Computed values

beta-silicon carbide, point defect N_i, M_tot = 1 μ_B at q = 0, M_tot = 0 μ_B at q = -1 by DD-r2SCAN (remark: a lower electronic state was found; the carrier changes its orbital on the way; such barriers missed their lab check, and real ones can be far lower) -> Eb,n (classical, CC diagram, q = 0 before capture) 0.34 eV, Marcus barrier height for electron trapping at the defect with charge 0 0.15 eV, hole capture barrier from Marcus theory (initial charge state -1) 0.57 eV
HZO (HfZrO4) (space group Pc), point defect Rh_Hf, net spin moment: 1 μB for charge -2, 0 μB for charge -3, metastable defect configuration for charge -2 by HSE06 (remark: the host also self-traps holes; from an extrapolated curve; such barriers missed their lab check, and real ones can be far lower) -> classical hole trapping barrier from configuration-coordinate potential energy curves, defect charge -3 before capture 1.66 eV
monoclinic hafnium oxide (space group P21/c), H_i–Sn_Hf center, net spin moment: 0 μB for charge -1, 1 μB for charge -2, metastable defect configuration for charge -2 by HSE06 (remark: one charge is never the lowest (negative U); the pair isn't bound at some charges; from an extrapolated curve; such barriers missed their lab check, and real ones can be far lower) -> Eb,n (classical, CC diagram, q = -1 before capture) 0.09 eV, Marcus barrier height for electron trapping at the defect with charge -1 0.10 eV
silicon (Si), Mn_i–Au_Si center, M_tot = 4 μ_B at q = 0, M_tot = 5 μ_B at q = -1 by HSE06 (remark: such barriers missed their lab check, and real ones can be far lower) -> Eb,n (classical, CC diagram, q = 0 before capture) 0.18 eV, Marcus barrier height for electron trapping at the defect with charge 0 0.15 eV, hole capture barrier from Marcus theory (initial charge state -1) 1.44 eV
IGZO (InGaZnO4) (space group P2/m), Zn_Ga–W_In center, with an ordered cation distribution, In sublattice site surrounded by 6 O at 2.19 Å on average, net spin moment 1 μB when the charge is +1 and 2 μB when it is 0, in a metastable geometry when it is +1 by r2SCAN (remark: one charge would lose its carrier to a band; such barriers missed their lab check, and real ones can be far lower) -> Eb,n (classical, CC diagram, q = +1 before capture) 0.37 eV, classical hole trapping barrier from configuration-coordinate potential energy curves, defect charge 0 before capture 0.52 eV
monoclinic gallium oxide, point defect Sb_Ga, Ga site, CN = 6 (O), d_avg = 2.00 Å, M = 1 μB (q = +1), 0 μB (q = 0) by DD-r2SCAN (remark: one charge is never the lowest (negative U); from an extrapolated curve; such barriers missed their lab check, and real ones can be far lower) -> Eb,n (classical, CC diagram, q = +1 before capture) 0.02 eV
A-lanthanum oxide, point defect O_i, M_tot = 1 μ_B at q = -1, M_tot = 0 μ_B at q = -2 by r2SCAN (remark: one charge is never the lowest (negative U); the host also self-traps holes; from an extrapolated curve; such barriers missed their lab check, and real ones can be far lower) -> classical hole trapping barrier from configuration-coordinate potential energy curves, defect charge -2 before capture 0.00 eV, hole capture barrier from Marcus theory (initial charge state -2) 0.00 eV
cubic yttrium oxide, point defect N_O, M_tot = 1 μ_B at q = 0, M_tot = 0 μ_B at q = -1 by HISS (remark: the host also self-traps holes; such barriers missed their lab check, and real ones can be far lower) -> classical hole trapping barrier from configuration-coordinate potential energy curves, defect charge -1 before capture 0.99 eV, hole capture barrier from Marcus theory (initial charge state -1) 0.90 eV
beta-silicon nitride (space group P63/m), point defect Tc_Si, M_tot = 2 μ_B at q = -5, M_tot = 1 μ_B at q = -6 by HSE06 (remark: an unsure charge correction; such barriers missed their lab check, and real ones can be far lower) -> Eb,n (classical, CC diagram, q = -5 before capture) 0.11 eV, Marcus barrier height for electron trapping at the defect with charge -5 0.11 eV
alpha-quartz silica (space group P3221), F_i–Hf_Si center, net spin moment: 1 μB for charge 0, 0 μB for charge -1, metastable defect configuration for charge -1 by DD-r2SCAN (remark: from an extrapolated curve; such barriers missed their lab check, and real ones can be far lower) -> classical hole trapping barrier from configuration-coordinate potential energy curves, defect charge -1 before capture 0.61 eV
magnesium oxide (MgO), point defect Pd_Mg, M_tot = 1 μ_B at q = +1, M_tot = 2 μ_B at q = 0 by DD-r2SCAN (remark: the carrier changes its orbital on the way; from an extrapolated curve; such barriers missed their lab check, and real ones can be far lower) -> classical hole trapping barrier from configuration-coordinate potential energy curves, defect charge 0 before capture 0.33 eV
c-boron nitride, point defect N_B, net spin moment: 1 μB for charge -1, 0 μB for charge -2, metastable defect configuration for charge -2 by HISS (remark: such barriers missed their lab check, and real ones can be far lower) -> Eb,n (classical, CC diagram, q = -1 before capture) 0.02 eV, Marcus barrier height for electron trapping at the defect with charge -1 0.01 eV
bixbyite indium oxide (space group Ia-3), point defect F_i, M_tot = 2 μ_B at q = +1, M_tot = 1 μ_B at q = 0 by HISS (remark: the same atoms are lower as another defect; such barriers missed their lab check, and real ones can be far lower) -> Eb,n (classical, CC diagram, q = +1 before capture) 0.42 eV
alpha-alumina, point defect La_Al, M_tot = 1 μ_B at q = +1, M_tot = 0 μ_B at q = 0 by HISS (remark: the carrier changes its orbital on the way; from an extrapolated curve; such barriers missed their lab check, and real ones can be far lower) -> classical hole trapping barrier from configuration-coordinate potential energy curves, defect charge 0 before capture 0.01 eV
wurtzite GaN (space group P63mc), F on N's site next to Mn on Ga's site, net spin 4 μB at charge +2 and 5 μB at charge +1 by HISS (remark: from an extrapolated curve; such barriers missed their lab check, and real ones can be far lower) -> classical hole trapping barrier from configuration-coordinate potential energy curves, defect charge +1 before capture 0.00 eV
aluminum nitride (AlN), Vac_N–Ga_Al center, M_tot = 0 μ_B at q = +3, M_tot = 1 μ_B at q = +2 by HISS (remark: such barriers missed their lab check, and real ones can be far lower) -> classical hole trapping barrier from configuration-coordinate potential energy curves, defect charge +2 before capture 0.01 eV, hole capture barrier from Marcus theory (initial charge state +2) 0.00 eV